Computed values

r²SCAN+rVV10 run on 2H-WS2 finished: theoretical E_gap = 1.2 eV [lab value: band gap = 1.4 eV (indirect, bulk)]
r2SCAN meta-GGA run on glaserite-type K3YV2O8 finished: theoretical E_gap = 3.8 eV